Computed values

Calculations on CdAsP [I212121] with r²SCAN+rVV10 yield an enthalpy of formation of -0.1 eV/atom.
Calculations on RbAgHfTe3 [P21/m] with r²SCANh yield an enthalpy of formation of -1.0 eV/atom.